formula & space group & system & theory & remark & result \\
\hline
clean Ir(111) & - & band of the symmetric C-H stretch of CH3 bonded to Pt (2 modes per cell) at the reacting site after the step Pt(MeCp)Me3 → Pt(MeCp)Me2* + Me*, cell covering 1.0 square nanometres & PBEsol & such values missed their lab check in r2SCAN+rVV10; other bonds also changed, which the equation doesn't show; the product may have lower forms & intensity-weighted centroid of the harmonic frequencies 2928 cm^-1 \\
a-SiO2 terminated by OH at an areal density of 4.1 nm⁻² & - & band of the wag of CH2 bonded to C and Si (mixed with the rock of CH3 bonded to C; one mode per cell) at the reacting site before the step O-H* + O-Si(nPr)Cl2* → (O)2Si(nPr)Cl* + HCl (earlier: Si(nPr)Cl3 binds at O-H and loses Cl as HCl), cell covering 1.5 square nanometres & PBEsol & not checked against measurements; one small patch, and a learned potential made the glass & IR intensity per cell from the dynamic dipole normal to the surface 1.3 km/mol \\
amorphous In-Zn oxide (In:Zn = 1:3) & - & O atom (bonded to 1 In and 3 Zn at 1.89 to 2.11 Å), defect-free, quenched sample 6 & HSE06 on r2SCAN geometries & such values missed their lab check; a learned potential made the glass; the sign means little, as η is near 1 & nuclear quadrupole coupling constant C_Q of ¹⁷O 2.29 MHz \\
bare monoclinic HfO2(001) & - & etch step *HfBr2 + HBr(g) → *HfBr2-Br + H (on 1 O), where Br is shared with Hf (HBr splitting its H-Br bond; once the site has reacted with 2 HBr), 1.06 nm² cell & r2SCAN+rVV10 & the surface is metastable, as it has a lower form & q_Bader(Hf, reacting atom) at the TS 2.61 e; q_Bader(O, reacting atom) at the TS -1.28 e; q_Bader(Br, reacting atom) at the TS -0.40 e; q_Bader(H, reacting atom) at the TS 0.35 e \\
H/Si(111) at a coverage of one H on every top-layer Si atom & - & etch step (*Si)3Si• + IF5(g) → (*Si)3SiF + IF4(g) (the dangling bond taking F from IF5), computational cell spanning 1.15 nm² in the surface plane & rev-vdW-DF2//r2SCAN+rVV10 & r2SCAN+rVV10 missed its lab check on barriers; semilocal DFT tends to lower or remove radicals' barriers & E_act (adsorbed reactants → TS) 0.15 eV; ΔE‡ measured from the separated reactants -0.39 eV \\
β-Si3N4 & P6_3/m & phosphorus-for-nitrogen substitution, 6h N site, q = -2, P in an off-site configuration & r2SCAN + T-matrix & not checked against measurements; the defect's scattering is probably a little low; a charged defect's resonance can depend on the cell's size; this method makes the pure crystal's conductivity far too high & ν_res, lowest resonant scattering frequency of phonons, sharp or broad, from phase shifts 4.5 THz \\
substitutionally Ce-doped MgZnO2 (Pmc21, 6.25% of Mg sites, 1.3×10²¹ cm⁻³) & - & neutral dopants arranged periodically in an ordered alloy, fixed undoped r2SCAN cell, without spin-orbit interaction & TASK on r2SCAN geometries & not checked against measurements & spectral weight of the unfolded band at the Fermi surface 74 %; Ce character of the band at the Fermi surface 24 %; Fermi-surface band character from the original atom on the dopant site, before substitution 0.5 % \\
the reaction Si2H6* → SiH3SiH2* + H* on Ni/Si-terminated NiSi(111) precovered with 0.6 iPr-dad per nm² & - & 1.54 nm² cell, iPr-dad: 1,4-diisopropyl-1,4-diazabutadiene & optB88-vdW//rev-vdW-DF2 & the same calculation in rev-vdW-DF2 missed its lab check on clean surfaces' barriers; the clean surface's value is doubtful; the clean surface's cell may differ in width & difference in gas-referenced transition-state energy between the covered and clean surfaces (covered − clean) 0.03 eV \\
Cl-terminated Si0.5Ge0.5(100)-(2×1) with one Cl per dimer atom & - & etch step (*Ge)2SiCl2 + HCl(g) → (*Ge)SiCl3 + *GeH (HCl breaking the Si-Ge back bond; once the site has reacted with 1 HCl), 1.22 nm² slab cell, reaction at the Si with starting bonds of 2.05 and 2.07 Å to Cl and 2.40 and 2.41 Å to Ge, of which the 2.41 Å one is cleaved & HSE06-D3(BJ)//r2SCAN+rVV10 & includes the strain of a crowded layer; its k-points omit Γ, so the gap may be too wide; one random arrangement of the alloy; other bonds change too & computed band gap of the thin slab at the transition state, including surface states 1.74 eV \\
amorphous HfO2 on amorphous In3GaZn2O8 & - & added N atom (bonded to 1 O at 1.52 Å, 1 Zn at 2.01 Å and 2 Hf at 2.12 to 2.14 Å; 0.2 Å into the amorphous HfO2 from the interface) at an O vacancy with added NH (charge +2; 0.4 Å into the amorphous In3GaZn2O8 from the interface) in a stack & HSE06 ΔSCF & atoms' shifts narrowly missed their lab check; one small model of the interface; includes a wider rearrangement of the stack; the passivant doesn't stay bonded at the defect; a lower structure may be missing & core-level N 1s binding energy (on a scale that puts the mean O 1s line of the amorphous HfO2 at 531 eV, calibrated to one measured line of each element) 399.28 eV \\
the gas-phase protolysis TaBr3F2 + HF → TaBr2F3 + HBr & - & - & transition-state theory with Eckart tunneling on r2SCAN-D4//ωB97X-D3(BJ) & the same calculation in ωB97M-V missed its lab check on rates & log₁₀[k∞(100 °C)/(cm³ molec⁻¹ s⁻¹)] -10.6; log₁₀[k∞(200 °C)/(cm³ molec⁻¹ s⁻¹)] -11.1; log₁₀[k∞(300 °C)/(cm³ molec⁻¹ s⁻¹)] -11.3; log₁₀[k∞(400 °C)/(cm³ molec⁻¹ s⁻¹)] -11.5 \\
O interstitial near the amorphous SiO2/amorphous InGaZnO4 interface & - & 1.8 Å into the amorphous InGaZnO4 from interface 1, bonded to 1 In + 1 Si + 1 Zn at charge +2, bonded to 1 In + 1 Si + 1 Zn at charge -2 & HSE06 & one site in one model; includes a wider rearrangement of the stack; the defect moves or rebonds away from this site; not converged with the cell's size; its depth differs with its charge; this method missed its lab check & thermodynamic transition level ε(0/-2) relative to the valence band maximum of amorphous InGaZnO4 1.87 eV; depth of the (0/-2) defect level below the conduction band edge of amorphous InGaZnO4 0.75 eV; thermodynamic transition level ε(0/-2) relative to the valence band maximum of amorphous SiO2 2.28 eV; depth of the (0/-2) defect level below the conduction band edge of amorphous SiO2 5.20 eV \\